Task: estimate the GGA-PBEsol result for substitutional Mo on the Si sublattice paired with a single Si vacancy in tetragonal pentamolybdenum trisilicide [No. 140] (remark: the same calculation in r2SCAN missed its lab check on diffusion in compounds).
Answer: activation energy for migration along [001] 3.78 eV, activation energy for diffusion along c (formation + migration), stoichiometric crystal at 300 °C 6.73 eV and c-direction migration barrier E<sub>m</sub> (reference: lowest metastable intermediate on the path) 3.12 eV

Task: estimate the r²SCAN result for diffusion of the Mg<sub>Ir</sub>-Vac<sub>Ir</sub> complex in iridium (path: the lowest for long-range travel).
Answer: migration energy barrier 2.69 eV

Task: estimate the GGA-PBEsol result for Ru on Si's site paired with one Si vacancy in Ru2Si [Pnma] (remark: the same calculation in r2SCAN missed its lab check on diffusion in compounds; its lowest form is Ru vacancy plus 2 × Ru on Si's site; a lower path may exist).
Answer: migration barrier along the a axis 3.89 eV, activation energy for diffusion along a (formation + migration), stoichiometric crystal at 300 °C 7.17 eV, a-direction migration barrier E<sub>m</sub> (reference: lowest metastable intermediate on the path) 3.64 eV, activated-state energy for defect transport in the a direction, measured from the unreconstructed structure 3.31 eV, migration energy E<sub>m</sub> (∥ b) 3.75 eV and E<sub>f</sub> + E<sub>m</sub> for diffusion along [010], stoichiometric crystal at 300 °C 7.03 eV

Q: What does RPBE give for Ni on Si's site paired with one Si vacancy in NiSi [Pnma] (remark: the same calculation in r2SCAN missed its lab check on diffusion in compounds; its lowest form is Ni vacancy plus 2 × Ni on Si's site; a lower path may exist)?
A: The migration barrier along the a axis is 1.44 eV, the activation energy for diffusion along a (formation + migration), stoichiometric crystal at 300 °C is 4.35 eV, the a-direction migration barrier E<sub>m</sub> (reference: lowest metastable intermediate on the path) is 1.29 eV, the activated-state energy for defect transport in the a direction, measured from the unreconstructed structure is 1.36 eV, the activation energy for migration along [001] is 1.49 eV and the activation energy for diffusion along c (formation + migration), stoichiometric crystal at 300 °C is 4.39 eV.

Q: What does RPBE on r2SCAN geometries give for interstitial Ti diffusion in tetragonal molybdenum disilicide [No. 139] (remark: not checked against measurements)?
A: The activation energy for migration within the (001) plane is 1.14 eV and the E<sub>m</sub> (3D) is 2.91 eV.

Task: estimate the RPBE on r2SCAN geometries result for interstitial Co diffusion in hexagonal zirconium diboride [No. 191] (remark: not checked against measurements).
Answer: activation energy for migration within the (001) plane 1.60 eV, E<sub>m</sub> (3D) 1.80 eV, energy cost of the true interstitial over the most stable form, where it replaces a host atom on its site 0.96 eV and interstitial migration energy E<sub>m</sub> along a path that never takes a substitutional site 0.64 eV

Q: What does GGA-PBEsol give for the Rh adatom on Al/Rh-terminated CsCl-type RhAl(211) (ideal cut) (remark: the same calculation in r2SCAN missed its lab check on pure metals' adatoms; this ideal face wouldn't be stable in equilibrium)?
A: The E<sub>m∥</sub>, migration barrier in the [01-1] direction is 2.00 eV and the ΔE<sub>f</sub> + ΔE<sub>m</sub> for diffusive transport along [01-1], stoichiometric crystal at 300 °C is 3.22 eV.

Q: What does GGA-PBEsol give for interstitial Al diffusion in indium phosphide (path: the lowest for long-range travel, charge +3)?
A: The migration energy barrier is 1.37 eV.

Q: What does r²SCAN give for the Al adatom on Al-terminated fluorite PtAl2(111) (bulk-terminated, minimum-surface-energy termination) (remark: this method missed its lab check on pure metals' adatoms)?
A: The migration energy barrier is 0.95 eV and the E<sub>f</sub> + E<sub>m</sub>, stoichiometric, 300 °C is 1.27 eV.

Q: What does RPBE give for diffusion of the Al self-interstitial along the coincidence interface of NiAl(110) with Si-terminated 3C-SiC(111) (matched at 10:14 surface cells, rotated by 10.9°, SiC strained by 1.4% and -0.6%) (remark: the same calculation in r2SCAN missed its lab check; an idealized interface; the defect's lowest form includes an antisite, and might come apart; a path might leave an antisite behind; may depend on the cell's width)?
A: The barrier height for diffusive migration along [001] is 1.60 eV, the migration barrier along the easiest direction, referenced to bulk is 0.89 eV and the migration barrier in the easiest direction minus the bulk's, plus the segregation energy is -2.54 eV.

Q: What does r²SCAN give for the Al vacancy on Al-terminated D023 Al3Zr(001) (bulk-terminated, minimum-surface-energy termination) (remark: this method missed its lab check on pure metals' adatoms; this ideal face wouldn't be stable in equilibrium)?
A: The migration energy barrier is 0.40 eV and the E<sub>f</sub> + E<sub>m</sub>, stoichiometric, 300 °C is 0.72 eV.

Task: estimate the GGA-PBEsol result for interstitial Cr diffusion in CuAu-type In<sub>0.5</sub>Ga<sub>0.5</sub>As (an ordered alloy, path: the lowest for long-range travel within one plane, charge +1) (remark: not checked against measurements).
Answer: migration energy barrier 0.37 eV

Task: estimate the RPBE result for adsorbed atomic Mo on the Al-terminated surface of (201)-oriented C2/m Al<sub>8</sub>Mo<sub>3</sub> (surface atoms shifted to the lowest-energy configuration found at the cut's own periodicity, cell setting with β = 101°) (remark: the same calculation in r2SCAN missed its lab check on pure metals' adatoms; a lower form of the defect may exist; may not be converged with the cell's size; this form of the face wouldn't be stable in equilibrium).
Answer: E<sub>m∥</sub>, migration barrier in the [0-10] direction 0.95 eV and ΔE<sub>f</sub> + ΔE<sub>m</sub> for diffusive transport along [0-10], stoichiometric crystal at 300 °C 1.62 eV

Q: What does GGA-PBEsol give for interstitial B diffusion in beta-silicon nitride (path: the lowest for long-range travel along one line, charge +1) (remark: not checked against measurements)?
A: The migration energy barrier is 1.19 eV, the activation volume for migration (positive when the barrier increases with pressure) is 6.2 Å3, the strain derivative of the migration barrier for biaxial strain in the (001) plane (tensile positive) is -204 meV/%, the min. dE_m/dε over orientations (uniaxial stress ∥ [100], tensile ε > 0) is -173 meV/% and the largest (most positive) strain coefficient of the migration energy among orientations, under uniaxial tension along [100] is 74 meV/%.

Q: What does RPBE give for in-plane diffusion of the Al self-interstitial at the Σ5 (310)[001] symmetric tilt GB of CsCl-type IrAl (remark: not checked against measurements; may depend on the cell's width)?
A: The barrier height for diffusive migration along [1-30] is 2.82 eV, the migration barrier along the easiest direction, referenced to bulk is 0.64 eV and the migration barrier in the easiest direction minus the bulk's, plus the segregation energy is -6.52 eV.

Q: What does GGA-PBEsol give for diffusion of the pair of substitutional S and a vacancy on Ni sites in bulk CsCl-type NiAl (remark: not checked against measurements)?
A: The activation energy for migration is 2.70 eV.